Calculated properties

harmonic transition-state theory on rev-vdW-DF2 gives HCOOH* → CHOH* + O* on acac-precovered Ru(101̄5) (1.8 acac/nm²) (1.69 nm² cell, acac: acetylacetonate) (remark: this method missed its lab check on clean surfaces' barriers; the barrier may be far too high, as the path may not begin at the reactant's lowest pose; the barrier may be too low, as DFT didn't follow the whole path; any barrier to entering the layer is left out) a log10 of the probability of reaction per impinging gas molecule at 300 °C, provided the layer does not block it of 0.0.